Calculated properties

| compound | space group | method | mass density [g cm⁻³] | energy relative to competing phases [meV atom⁻¹] | cohesive energy Ec [eV/atom] |
|---|---|---|---|---|---|
| Li2Sr2O3 | I4/mmm | r2SCAN | 3.88 | 178 | 4.55 |